delafossite CuYO₂ in R3̄m, under uniaxial strain of +2% in the [112̄0] direction by r²SCAN => ε(0) 10.6
ScLiSTe in P3m1 by r²SCAN => ε(0) 14.4